When an interstitial H atom close to the interface of amorphous Al2O3 with single-layer MoS2 (ML MoS2, d = 0.4 Å from interface 2, coordinated by 1 O for q = +1 and by 1 Al for q = -1) is calculated with HSE06+D3(BJ) (remark: one site in one model; a metastable level; not converged with the cell's size; its depth differs with its charge; this method missed its lab check), the trap level Et(0/-1) measured from EV of the MoS2 monolayer is 0.49 eV, the ε(0/-1) below the CBM of monolayer MoS2 is 1.63 eV, the thermodynamic charge-state transition energy (0/-1) measured from the valence band top of amorphous Al2O3 is 1.61 eV and the Ec − E(0/-1), amorphous Al2O3 is 3.82 eV.